Simulation summary

According to r2SCAN ΔSCF on r2SCAN+rVV10 geometries, a surface Al atom (bonded to F and 3 N; 1.7 Å below the adsorbate-free surface's top heavy atom) beside intact adsorbed HNMe2 on AlN(0001) with 3/4 ML of F (1 ML = one per top-layer Al atom) (at a coverage of 1.00/nm²) (remark: its lab check passed, but had no case like this; the slab has an unscreened polarization field; a bond of the surface opens) has a relaxation contribution to the Al 2p3/2 chemical shift with respect to the substrate peak of 0.41 eV.